First-principles data

crystal & symmetry & functional & remark & bulk over shear modulus & longitudinal sound speed [km/s] & transverse sound speed [km/s] & mean sound speed [km/s] & Debye temperature [K] & minimum lattice thermal conductivity [W/(m K)] \\
\hline
MgRh2SnO6 & R3 & r²SCAN & - & 2.26 & 6.92 & 3.65 & 4.08 & 549 & 1.6 \\
ordered MgSe0.75S0.25 & Pmn2_1 & r²SCAN+rVV10 & - & 3.03 & 5.03 & 2.41 & 2.71 & 275 & 0.64 \\
iron monoaluminide & Imma & r²SCAN & metallic, and in good metals electrons carry most of the heat & 1.77 & 6.71 & 3.81 & 4.24 & 540 & 1.5 \\
Ta2NbW & Fm-3m & r²SCAN & metallic, and in good metals electrons carry most of the heat & 3.52 & 4.48 & 2.03 & 2.29 & 264 & 0.71 \\
PdPtCuAl & Pmmm & r²SCAN & metallic, and in good metals electrons carry most of the heat & 2.33 & 5.10 & 2.66 & 2.98 & 371 & 1.0 \\
Sr4CaAg & P4/mmm & r²SCAN & metallic, and in good metals electrons carry most of the heat & 2.63 & 2.81 & 1.41 & 1.58 & 133 & 0.25 \\
Y2CoSi & Amm2 & r²SCAN & metallic, and in good metals electrons carry most of the heat & 1.82 & 4.98 & 2.80 & 3.12 & 333 & 0.76 \\
La6CTe5 & C2/m & r²SCAN+rVV10 & metallic, and in good metals electrons carry most of the heat & 1.99 & 3.94 & 2.16 & 2.41 & 227 & 0.46 \\
Sc3Ag2Ga4 & C2/m & r²SCAN & metallic, and in good metals electrons carry most of the heat & 1.72 & 5.04 & 2.88 & 3.20 & 362 & 0.87 \\
CuSn2Sb3 & Cc & r²SCAN+rVV10 & metallic, and in good metals electrons carry most of the heat & 2.17 & 3.76 & 2.01 & 2.25 & 212 & 0.44 \\
ZnPt2RhO6 & Cmmm & r²SCAN & metallic, and in good metals electrons carry most of the heat & 3.03 & 5.66 & 2.71 & 3.05 & 407 & 1.2 \\
HoTiGe & P4/nmm & r²SCAN & metallic, and in good metals electrons carry most of the heat & 1.56 & 4.80 & 2.82 & 3.13 & 339 & 0.77 \\